DFT results

Compound & Symmetry & System & Method & Ionization energy [eV] \\
\hline
ordered Zr₀.₂₅Hf₀.₇₅O₂ & #65 & (100) surface plane, 10.3 Å slab & HSE06@PBE & 8.16 \\